Simulation summary

Task: estimate the optB88-vdW result for a sheet of HfSeTe (P3m1) (1 layer).
Answer: work function 4.9 eV

Task: estimate the revPBE result for a slab cut parallel to the (110) plane of GaLi2PTe (~10 Å thick, indexed on the ordered crystal's axes).
Answer: work function 4.4 eV

Q: What does GGA-PBEsol give for a (010) slab of HTaV (Cm, no. 8) (slab thickness = 4.8 Å)?
A: The work function is 3.7 eV.

Task: estimate the GGA-PBEsol result for a (110) slab of C2HfTi (P4/mmm, no. 123) (slab thickness = 6.7 Å).
Answer: work function 4.2 eV

Q: What does GGA-PBEsol give for a (001) film of In (about 12 Å thick, with Au for the outermost In)?
A: The work function is 3.9 eV.

Q: What does LDA give for a (11-20) slab of AgAs2Co (P-3m1, no. 164) (slab thickness = 7.6 Å)?
A: The work function is 5.0 eV.

Q: What does GGA-PBE give for an atomically thin sheet of tantalum diselenide?
A: The work function is 5.4 eV.

Q: What does GGA-PBEsol give for the (110) surface of TiVGe2Si2 (F222) (6.2 Å film)?
A: The work function is 4.7 eV.